Simulation summary

With HISS, we obtain for a freestanding sheet of monoclinic Bi2Sb4S3Te6 (Cm, #8) (1L nanosheet) (remark: doubtful) a CBM depth below vacuum of 4.45 eV.